First-principles data

crystal, space group, case, functional, remark, result
Ba2N, R-3m, r2SCAN structure, DFT (PBEsol), "without dispersion, so weakly bound layers or chains may lie too far apart", "ρ₀λ product along a (constant mean free path approximation) 24.5 ×10⁻¹⁶ Ω m²; ρλ along the c axis at constant λ 119 ×10⁻¹⁶ Ω m²; resistivity × mean free path (constant MFP, based on direction-averaged conductivity) 33.4 ×10⁻¹⁶ Ω m²"
IrSn2, Fm-3m, r2SCAN structure, LAK, -, "ρ₀ × λ, isotropic constant electron mean free path 12.6 ×10⁻¹⁶ Ω m²"
Ni3ZnB2, C2/m, "crystal structure from r²SCAN, cell edges b, c, a in order of increasing length", DFT (r2SCAN), -, "resistivity × mean free path (constant MFP, based on direction-averaged conductivity) 14.5 ×10⁻¹⁶ Ω m²"
KC8, Fddd, "r2SCAN structure, axes a < b < c", LAK, -, "ρ₀λ product along a (constant mean free path approximation) 14.6 ×10⁻¹⁶ Ω m²; ρ₀λ product along b (constant mean free path approximation) 14.6 ×10⁻¹⁶ Ω m²; ρλ along the c axis at constant λ 148 ×10⁻¹⁶ Ω m²; resistivity × mean free path (constant MFP, based on direction-averaged conductivity) 20.8 ×10⁻¹⁶ Ω m²"
La3Ni2B2N3, I4/mmm, r2SCAN-relaxed structure, DFT (PBEsol), -, "ρ₀λ product along a (constant mean free path approximation) 11.3 ×10⁻¹⁶ Ω m²; ρλ along the c axis at constant λ 32.2 ×10⁻¹⁶ Ω m²; resistivity × mean free path (constant MFP, based on direction-averaged conductivity) 14.5 ×10⁻¹⁶ Ω m²"
Zr5CuSb3, P63/mcm, r2SCAN structure, LAK, -, "ρ₀λ product along a (constant mean free path approximation) 39.9 ×10⁻¹⁶ Ω m²; ρλ along the c axis at constant λ 12.9 ×10⁻¹⁶ Ω m²; resistivity × mean free path (constant MFP, based on direction-averaged conductivity) 23.5 ×10⁻¹⁶ Ω m²"
PdCd, P4/mmm, r2SCAN-relaxed structure, hybrid DFT (HSE06), -, "ρ₀λ product along a (constant mean free path approximation) 14.7 ×10⁻¹⁶ Ω m²; ρλ along the c axis at constant λ 8.56 ×10⁻¹⁶ Ω m²; resistivity × mean free path (constant MFP, based on direction-averaged conductivity) 11.9 ×10⁻¹⁶ Ω m²"
Cs2Cu5Se4, Cmcm, "crystal structure from r2SCAN, cell edges a, c, b in order of increasing length", DFT (PBEsol), -, "ρ₀λ product along a (constant mean free path approximation) 19.3 ×10⁻¹⁶ Ω m²; ρ₀λ product along b (constant mean free path approximation) 478 ×10⁻¹⁶ Ω m²; ρλ along the c axis at constant λ 146 ×10⁻¹⁶ Ω m²; resistivity × mean free path (constant MFP, based on direction-averaged conductivity) 49.4 ×10⁻¹⁶ Ω m²"